Computed values

The etch step (*Ge)2(*GeH)SiH + F2(g) → (*Ge)(*GeH)SiHF + *GeF (F2 breaking the Si-Ge back bond) on Si0.5Ge0.5(100)-(2×1), with one H on each dimer atom (at the Si that starts bonded to H at 1.49, Ge at 2.38, Ge at 2.39 and Ge at 2.45 Å, whose 2.39 Å bond breaks, 1.22 nm² cell) was studied in HSE06-D3(BJ)//r2SCAN+rVV10 (remark: its k-points omit Γ, so the gap may be too wide; one random arrangement of the alloy), where its computed energy gap E<sub>g</sub> of the thin slab with its surface states prior to the reaction equals 2.07 eV, its slab valence band maximum (VBM) including surface states, relative to vacuum, before reaction equals -5.27 eV, its lowest unoccupied orbital energy of the initial slab on the absolute vacuum scale equals -3.20 eV, its computed E<sub>g</sub> (thin slab with surface states, after the step, any gaseous product desorbed) equals 2.16 eV, its slab HOMO energy vs. vacuum after reaction, with any gas-phase product removed equals -5.62 eV and its vacuum-aligned lowest unoccupied level of the product slab, free of gaseous products equals -3.46 eV.

The etch step (*O)3Hf(OH) + HCl(g) → (*O)3HfCl + H2O(g) (HCl replacing OH; Hf in place of the reacting Si atom) on OH-terminated SiO<sub>2</sub>(101) (α-cristobalite, single silanols, 4.9 OH nm⁻²) (in-plane cell area of 1.63 nm²) was studied in HSE06-D3(BJ)//r2SCAN+rVV10, where its computed energy gap E<sub>g</sub> of the thin slab with its surface states prior to the reaction equals 7.62 eV, its slab valence band maximum (VBM) including surface states, relative to vacuum, before reaction equals -9.07 eV, its lowest unoccupied orbital energy of the initial slab on the absolute vacuum scale equals -1.45 eV, its computed E<sub>g</sub> (thin slab with surface states, after the step, any gaseous product desorbed) equals 7.57 eV, its slab HOMO energy vs. vacuum after reaction, with any gas-phase product removed equals -9.03 eV and its vacuum-aligned lowest unoccupied level of the product slab, free of gaseous products equals -1.46 eV.

The reaction O-H* + MgCp2 → O-Mg(C5H5)* + CpH (first ligand exchange) on Si(100)-(2×1) with one Si–OH and one Si–H on every dimer (same-side OH ordering along the row) (simulation cell of area 1.18 nm²) was studied in HSE06-D3(BJ)//r2SCAN+rVV10 (remark: its k-points omit Γ, so the gap may be too wide), where its computed initial band gap E<sub>g</sub> of the thin slab with its surface states equals 1.99 eV, its highest occupied orbital energy E<sub>HOMO</sub> of the unreacted slab (vacuum level at zero) equals -5.25 eV, its position of the initial slab's lowest empty electronic state relative to E<sub>vac</sub> equals -3.26 eV, its computed thin-slab band gap including surface states at the transition state equals 1.98 eV, its computed post-reaction bandgap of the thin slab with surface states included and any volatile product desorbed equals 1.94 eV and its slab HOMO energy vs. vacuum after reaction (any gas-phase product removed) equals -5.45 eV.

Within HSE06-D3(BJ)//r2SCAN+rVV10, the etch step (*N)2GeF2 + H2O(g) → (*N)GeF2(OH) + *NH (H2O breaking the Ge-N back bond; once the site has reacted with 1 HF; Ge in place of the reacting Si atom; the site also has a dative bond to *NH2) on β-Si<sub>3</sub>N<sub>4</sub>(0001) with NH<sub>2</sub> and NH coverages of 6.0 and 6.0 nm⁻² (in-plane cell area of 1.50 nm²) is found to have a computed energy gap E<sub>g</sub> of the thin slab with its surface states prior to the reaction of 4.49 eV, a slab valence band maximum (VBM) including surface states, relative to vacuum, before reaction of -5.33 eV, a lowest unoccupied orbital energy of the initial slab on the absolute vacuum scale of -0.84 eV, a computed band gap of the thin slab at the transition state, including surface states of 4.55 eV and a computed bandgap of the thin slab with surface states in the adsorbed-product configuration of 4.73 eV.